Compound	Symmetry	System	Theory	Remark	Result	experimental value
YSc2PbN	P4/mmm	-	r²SCAN	-	V/N 19.4 Å3/atom	-
BiCu2SbSe2S2	Pmn21	-	r²SCAN+D4	-	shear modulus 26 GPa; Young's modulus 66 GPa	-
GdGa18B5N24 (012) surface	P1	-	r²SCAN	may be polar	surface energy γ 1.51 J/m^2	-
La15AuO24 (111) surface	I4/m	-	r²SCAN	perhaps lowered by a distortion	surface energy γ 0.79 J/m^2	-
Zr6ZnSb2	P-62m	(11-21) surface	r²SCAN	-	surface energy γ 1.64 J/m^2	-
Ru2Ge3	P-4c2	-	r²SCAN	-	ρ 9.14 g cm⁻³; E_compound − E_competing phases 6 meV/atom; E_coh per atom 5.17 eV/atom	Ru2Ge3 (orthorhombic Ru2Ge3 type, Pbcn): density 9.23 g/cm³ (X-ray density)
BaRhSi	P2_13	-	r²SCAN	-	ρ 6.09 g cm⁻³; E_coh per atom 4.79 eV/atom; electronic DOS g(EF) 0.78 per eV per atom	-
Cd2ZnBeTe4	Pc	-	GGA-PBEsol	-	E_f -0.37 eV/atom	-
KGd2H2S2	I4/mmm	-	r²SCAN	-	ρ 5.35 g cm⁻³; E_compound − E_competing phases 98 meV/atom; E_coh per atom 4.23 eV/atom; electronic DOS g(EF) 0.29 per eV per atom	-
Ta6C5Te	P-3m1	-	r²SCAN	-	V/N 12.6 Å3/atom	-
LuFeB2	Pnma	-	r²SCAN	-	shear modulus 132 GPa; Young's modulus 307 GPa	-
RbBe2Al7V2O18	R-3m	-	HSE	-	calculated Eg 4.81 eV	-
LiCoV4O8	R3m	-	r²SCAN	-	V/N 10.2 Å3/atom	-
C12F10	Fdd2	-	r²SCAN+rVV10	-	shear modulus 6 GPa; Young's modulus 16 GPa	-
Nb3S4	P-1	-	r²SCAN+rVV10	-	calculated Eg 0.00 eV	Nb3S4 (P63/m): band gap 0 eV (a metal, no gap)
Ge4Te3Se4	P-1	-	r²SCAN+rVV10	-	E_f -0.14 eV/atom	-
CsLa2ThSb2Te2	R-3m	-	r²SCAN+rVV10	-	shear modulus 23 GPa; Young's modulus 58 GPa	-
Gd2NH3	Pn-3m	-	r²SCAN	-	E_f -0.91 eV/atom	-
CsMgBi	Pnma	-	r²SCAN+rVV10	-	shear modulus 18 GPa; Young's modulus 45 GPa	-
LaAg3O6	P2_1/m	-	HSE	-	calculated Eg 2.42 eV	-
ThHf2Se6	P-31m	element: Se	r²SCAN+rVV10	-	surface selenium vacancy formation energy 4.22 eV	-
Cs2La3Ga5Si4	C2/m	-	r²SCAN+rVV10	-	area-weighted mean surface energy from the Wulff construction 0.24 J/m^2; surface area fraction of the dominant form on the equilibrium crystal shape 78 %; flatness of the crystal's equilibrium form 6.61; elongation of the Wulff shape 1.02; Wulff shape sphericity Ψ 0.53; energy of formation of a 5 nm nanocrystal -0.409 eV/atom	-
ordered Ba0.5Sr1.5GaNbO6 (010) surface	Ibam	-	r²SCAN	-	surface energy γ 1.21 J/m^2	-
KNb12C8Se8	P6_3/mmc	-	r²SCAN	-	ρ 6.05 g cm⁻³; E_compound − E_competing phases 46 meV/atom; E_coh per atom 6.32 eV/atom; electronic DOS g(EF) 0.37 per eV per atom	-